First-principles data

r2SCAN+rVV10 gives Cl2 F1 La1 (I4/m) a magnetic moment of 0.00 μB per atom.
r2SCAN meta-GGA gives Sr3W2O9 (C2/c) a magnetic moment of 0.00 μB per atom.
r2SCAN+rVV10 gives Ag1 In5 S4 Se4 (F-43m) a magnetic moment of 0.00 μB per atom.
r2SCAN meta-GGA gives CsCu6O8 (P42/nmc) a magnetic moment of 0.00 μB per atom.
r2SCAN+rVV10 gives F4 Hg1 Rb2 (Cmce) a magnetic moment of 0.00 μB per atom.
r2SCAN meta-GGA gives Gd2Pd2O7 (Fd-3m) a magnetic moment of 0.00 μB per atom.
r2SCAN+rVV10 predicts that As3 Ca2 Cu1 Ga2 (P-6m2) has a magnetic moment of 0.00 μB per atom.
SCAN predicts that rock-salt BaO (Fm-3m) has a magnetic moment of 0.00 μB per atom.
r2SCAN meta-GGA gives Ir3 W1 Y2 (R-3m) a magnetic moment of 0.00 μB per atom.
r2SCAN meta-GGA gives C4 Cs1 V4 (Cmmm) (remark: the magnetic order is undecided) a magnetic moment of 0.19 μB per atom.
r2SCAN meta-GGA predicts that Al5 As1 Ba4 O12 Si1 (I-4) has a magnetic moment of 0.00 μB per atom.
r2SCAN meta-GGA gives Ag3OsO6 (R-3) a magnetic moment of 0.10 μB per atom.